First-principles data

| Crystal | Space group | Case | Functional | Result |
|---|---|---|---|---|
| V2RuBaO8 | P-3m1 | Ta_V center, 1 in every 6 substituted | r2SCAN | a 5.560 Å; length of lattice vector c 7.136 Å; ⟨d_NN⟩ (dopant site, 4-fold coordination) 1.842 Å; change in cell volume per atom 1.739 % |
| CuBaSi | P213 | - | r2SCAN | average DOS within approximately ±0.4 eV of the Fermi level 0.536 states/eV per atom |